Simulation summary

Task: estimate the r2SCAN+D4 result for Al$_3$BN$_4$ (space group #215).
Answer: B$_0$ 235 GPa